Calculated properties

Within r2SCAN+rVV10, TeSe (Pmmn) is found to have a fraction of daylight transmitted by a 10-nm-thick film of 43 %.